Computed values

| Crystal | Symmetry | Method | Result |
|---|---|---|---|
| Pb₂MgReO₆ | No. 225 | r2SCAN meta-GGA | electrons per atom (filled shells, O 2p) 5.0; band centre from the Fermi level (filled shells, O 2p) -4.69 eV |
| Sr₂Au₇In₂ | No. 12 | r2SCAN meta-GGA | plasma frequency 4.98 eV; rms Fermi velocity 8.13 ×10⁵ m/s; resistivity times mean free path 17.2 ×10⁻¹⁶ Ω m²; lowest plasma frequency 3.91 eV; highest plasma frequency 5.81 eV; resistivity times mean free path along best axis 13.3 ×10⁻¹⁶ Ω m² |
| ScIrZn2 | Pmmn | r2SCAN meta-GGA | volume 15.2 Å³/atom |
| VNi₁₅Si₄ | No. 123 | r2SCAN meta-GGA | volume 10.5 Å³/atom |
| Hf₃SnC | No. 63 | r2SCAN meta-GGA | elastic constant (C44) 92.2 GPa; elastic constant (C55) 107 GPa; elastic constant (C66) 112 GPa |
| Mg2Ni3As | P63/mmc | r2SCAN meta-GGA | absorption of a small sphere in water (400 to 700 nm) 16 μm²/μm³; absorption of a small sphere in water (700 to 1350 nm) 5.7 μm²/μm³ |
| ZrSnSe₄ | No. 10 | r2SCAN+rVV10 | volume 26.1 Å³/atom |
| RbAs₂S₄ | No. 2 | r2SCAN+rVV10 shifted to the HSE06 gap | computed onset above band gap 0.31 eV; onset of direct absorption at 10 per μm 2.90 eV; direct absorption at 589 nm 0.00 per μm; efficiency of an ideal solar cell 0.5 μm thick by direct absorption 6.5 % |
| Ba₂Pd₆AuP | No. 12 | r2SCAN meta-GGA | computed band gap with spin-orbit coupling 0.00 eV |
| C₂₄H₃₂CuN₄O₆ | No. 2 | r2SCAN+rVV10 | electrons per atom (filled shells, N 2p) 3.7; band centre from the valence band top (filled shells, N 2p) -5.89 eV; electrons per atom (filled shells, H 1s) 0.7; band centre from the valence band top (filled shells, H 1s) -5.80 eV; electrons per atom (filled shells, Cu 3d) 9.3; band centre from the valence band top (filled shells, Cu 3d) -2.13 eV |
| Sr₂Ag₂TeSF₂ | No. 99 | r2SCAN meta-GGA | electrons per atom (filled shells, S 3p) 5.2; band centre from the valence band top (filled shells, S 3p) -2.69 eV; electrons per atom (filled shells, F 2p) 5.8; band centre from the valence band top (filled shells, F 2p) -5.65 eV |
| EuZr₄(PO₄)₆ | No. 148 | r2SCAN meta-GGA | mean Bader charge (Eu) 1.73 e; mean Bader charge (Zr) 2.82 e; mean Bader charge (P) 3.91 e; mean Bader charge (O) -1.52 e |